First-principles data

Within r2SCAN+rVV10, acetylacetone (enol) adsorbed on α-cristobalite SiO2(101) with 4.9 single silanols per nm² (0.61 intact molecules per nm²) is found to have a minimum H-bond length, surface O-H···O (H···acceptor distance) of 1.70 Å and a largest adsorption-induced change in C-O bond length of 0.015 Å.
Within DFT (LDA), an antiparallel bilayer of WS2 on MoS2 in AbA CbC stacking (sites lettered from the bottom, anions in capitals, strained to a common lattice, doped by two symmetric gates, carriers at 300 K, atoms held fixed) (remark: not checked against measurements) is found to have an electronic free energy relative to AbA BaB stacking with 3×10¹³ electrons per cm² of 28.85 meV per unit cell.
Within LAK with a full core hole on r2SCAN geometries, an O atom (neighbours Zn at 1.98 Å (which has 4 O), In at 2.08 Å (5 O), In at 2.13 Å (4 O), Ga at 2.32 Å (4 O); 2.23 Å from the defect) at an O vacancy (charge 0; the missing O was bonded to 1 In, 2 Ga and 1 Zn; nearest metals Ga at 1.5 Å, Ga at 1.7 Å, Zn at 2.2 Å, In at 2.4 Å and Ga at 3.5 Å) in a-InGaZnO$_{4}$ (broadened by 1 eV, energy scale aligned to the experimental peak of ZnO) (remark: such values missed their lab check; a learned potential made the glass) is found to have an energy of the 5th of 5 peaks in the oxygen K-edge X-ray absorption spectrum of 540.9 eV.
AlEt3 adsorbed on Mo(110), with half a layer of O in threefold hollows (2×1) (coverage 0.89 per nm², intact) was studied in vdW-DF2 (remark: not checked against measurements; counts from the monomer, though the vapour can be largely dimers; at best metastable, as a reacted form is lower in r2SCAN+rVV10), where its binding energy to the surface (negative if bound) equals -1.15 eV.
Within rev-vdW-DF2//r2SCAN+rVV10, the reaction N-H* + Ru(tmm)(CO)3 → N-Ru(CO)3(tmm·H)* (Ru(tmm)(CO)3 = tricarbonyl(trimethylenemethane)ruthenium) at a full inhibitor layer of butanoic acid (bound by nPrCOOH + NH2* → C4H7O2* + NH3; 4.3 per nm²), less one molecule per cell, on a-Si$_{3}$N$_{4}$ slab terminated by NH$_{2}$ (4.3 nm⁻²) and NH (4.3 nm⁻²) (1.16 nm² supercell) (remark: not checked against measurements; its edge-sharing tetrahedra may be unusually reactive; one patch of a glass that a learned potential made; the slab has a lower form) is found to have a reaction energy from the separated reactants to the adsorbed products of 1.57 eV.
Within PBE0-D3(BJ)//ωB97X-D3(BJ), the gas-phase dissociative ionization e⁻ + AlHEt2 → AlHEt + C2H5⁺ + 2 e⁻ (remark: not checked against measurements) is found to have a 0 K thermochemical limit for the reaction of 11.23 eV.
Within RPBE + Boltzmann transport with electron-phonon scattering, hcp Ca is found to have an electrical resistivity due to phonon scattering at 295 K, current along a of 8.49 uOhm cm, a ρ$_{ph}$ along the c axis at 295 K of 6.56 uOhm cm, a phonon-limited resistivity 3/Tr(σ) at 295 K of 7.73 uOhm cm and a λ$_{mfp}$ at 295 K, from ρλ/ρ$_{e}$-ph of 24.0 nm.
Within RPBE ΔSCF on r2SCAN+rVV10 geometries, a B atom (bonded to 3 F, and to N of the surface) of intact adsorbed BF3 on bare TiN(100) surface (adsorbed at a surface density of 0.86 × 10¹⁴ per cm²) (remark: its lab check passed, but had no case like this) is found to have a B 1s binding energy (referenced to the Fermi level, calibrated to one measured line) of 194.38 eV.
Within ωB97M-V//ωB97X-D3(BJ), gaseous Ru(OAc)3 (name: tris(acetato)ruthenium) is found to have a weight of Ru-centered 4d orbitals in the vertical-ionization hole orbital of 87 %, a weight of O-centered 2p orbitals in the vertical-ionization hole orbital of 7 %, a weight of C-centered 2p orbitals in the vertical-ionization hole orbital of 5 % and a root-mean-square (RMS) radius of the orbital from which the electron is removed in vertical ionization of 1.3 Å.
A C atom (bonded to H and 2 C, and to Ir of the surface) of intact adsorbed acetylacetone (enol) on Ir(111) surface with a 1/4 ML (2×2) oxygen overlayer in fcc hollow sites (adsorbed at a surface density of 0.98 × 10¹⁴ per cm²) was studied in r2SCAN+rVV10 (remark: a bond of the surface opens), where its C–H bond length equals 1.09 Å, its shortest C–C bond length equals 1.49 Å, its largest bonded C–C distance equals 1.54 Å, its length of the C-Ir bond to the substrate equals 2.16 Å and its height above the topmost non-hydrogen atom of the adsorbate-free surface equals 1.0 Å.
Within DFT (PBEsol), a 6-atom Ru cluster on bare AlN(10-10) (lowest form found, unreacted with the surface) (remark: the same calculation in r2SCAN+rVV10 missed its lab check; a larger cell may hold a lower, longer shape; the flat form isn't level) is found to have an energy gain per atom on clustering of isolated adatoms (positive if clustering is favourable) of 1.75 eV, a detachment energy of one atom to an isolated adatom of 2.78 eV, a ΔE per atom relative to bulk metal of 2.03 eV, an E$_{b}$ = (E$_{slab}$ + n E$_{atom}$ − E$_{cluster}$/slab)/n of 5.74 eV, a fragmentation energy into adsorbed clusters of 4 and 2 atoms of 3.42 eV and a fragmentation energy into adsorbed clusters of 3 and 3 atoms of 5.15 eV.
the gas-phase reaction MgCp2(OMe2) → MgCp2 + Me2O was studied in ωB97M-V//PBE0-D3(BJ) (remark: not checked against measurements), where its enthalpy of bond dissociation at 298 K equals 23.0 kJ/mol, its Δ$_{r}$G (298 K, 1 bar) equals -17 kJ/mol, its Δ$_{r}$G (500 K, 1 bar) equals -46 kJ/mol and its Δ$_{r}$G (700 K, 1 bar) equals -75 kJ/mol.